* TaNb3C2Sb2 in P3m1: mBEEF volume 15.5 Å³/atom
* WIn2BiO8 in Cmmm: HSE06 energy of formation -1.55 eV/atom
* SrMgGa3 in I-4m2, on the lattice of SrMgAl3: HSE06 theoretical band gap 0.00 eV
* Al2 Cu2 S1 Te3 in C2, No. 5: PBEsol theoretical smallest direct gap 0.994 eV
* InGa2BSb4 in Pm, +3% biaxial strain in the (001) plane: r2SCAN+D4 energy relative to the unstrained cell 17.32 meV/atom, mean in-plane stress, positive in tension 3.257 GPa
* Mg2CdZn2Se5 in Imm2: r2SCAN theoretical band gap 2.02 eV
* Hg4AsP7 in P1: r2SCAN volume 23.6 Å³/atom
* intermetallic NbRhCu4 in F-43m, No. 216, pressure: 6 GPa: HSE06 theoretical band gap 0.00 eV
* YAuSi in P-6m2: PBEsol elastic constant C13 86.15 GPa, elastic constant C33 73.44 GPa, elastic constant C44 63.69 GPa, Drude plasma energy (mean over directions) 4.953 eV, Drude plasma energy (in the basal plane) 3.842 eV, Drude plasma energy (along c) 6.638 eV
* Ga1 In1 Se2 Te2 Zn1 in C2, No. 5: HSE06 theoretical band gap 1.55 eV
* disilicon dinitride oxide in Cmc2_1, No. 36, uniaxial strain ε = -1.5% along [001]: r2SCAN longest distance from O to its first shell of neighbours 1.626 Å, mean transverse strain 0.167 %
* HgGeSb2 in R-3m: PET-OMat-S (machine-learned potential) volume 26.1 Å³/atom
* MgHfNi2 in Fm-3m: SOGGA density of states within about 0.2 eV of the Fermi level 0.656 states/eV per atom, mean Fermi velocity 5.155 10⁵ m/s, shear modulus (Hill average) 59.99 GPa, Young's modulus (Hill average) 157.6 GPa, elastic constant C11 197.8 GPa, elastic constant C12 112.5 GPa
* potassium sulfide in Fm-3m, No. 225, uniaxial strain ε = +3% along [111]: PET-OMAD-S (machine-learned potential) mean lattice thermal conductivity at 300 K 2.877 W/(m K), lattice thermal conductivity across the c axis at 300 K 2.985 W/(m K), lattice thermal conductivity along the c axis at 300 K 2.663 W/(m K), mean lattice thermal conductivity at 300 K with a single isotope of each element 2.895 W/(m K)
* As2 Ga4 In1 N2 Sb1 in Cm, No. 8: PET-OMAD-S (machine-learned potential) energy of formation -0.14 eV/atom
* Hf1 O8 Si1 Zr2 in I-42m, No. 121, pressure: 5 GPa: r2SCAN static permittivity 19.6